DFT results

ωB97M-V/SMD//B3LYP-D4 with 12 explicit outer waters run on ligand-exchange equilibrium [MoO2(OH)2(H2O)] + C2H4O3 ⇌ [MoO2(C2H3O3)(OH)(H2O)] + H2O in water, ligand, in any protonation state: glycolate (remark: not checked against measurements, and ωB97M-V/SMD's mean absolute error on binding constants is 1.8 log units) finished: log10 of the equilibrium constant at 25 °C = 6.8, standard Gibbs energy of reaction at 25 °C = -39.0 kJ/mol
PBE0-D3(BJ)/SMD//B3LYP-D4 with no outer waters run on ligand exchange [Ti(C6H4O2)(OH)2(H2O)2] + C6H6O2 → [Ti(C6H4O2)2(H2O)2] + 2 H2O in water, ligand, in any protonation state: catecholate (remark: not checked against measurements, and ωB97M-V/SMD's mean absolute error on binding constants is 8.1 log units) finished: log10 of the equilibrium constant at 25 °C = 2.9
ωB97M-V/C-PCM//B3LYP-D4 with no outer waters run on the aqueous equilibrium [Sb(OH)3] + H4SiO4 ⇌ [Sb(H3SiO4)(OH)2(H2O)], ligand, in any protonation state: silicate (remark: not checked against measurements, and ωB97M-V/SMD's mean absolute error on binding constants is 8.1 log units) finished: log10 of the equilibrium constant at 25 °C = 0.3
DLPNO-CCSD(T)/CBS//B3LYP-D4 plus ωB97M-V/SMD solvation with no outer waters run on formation of [Si(C2H3O2)2(OH)3]⁻ and H2O from [Si(C2H3O2)(OH)4]⁻ and C2H4O2 in aqueous media, ligand, in any protonation state: acetate (remark: not checked against measurements, and ωB97M-V/SMD's mean absolute error on binding constants is 8.1 log units) finished: log10 of the equilibrium constant at 25 °C = 1.2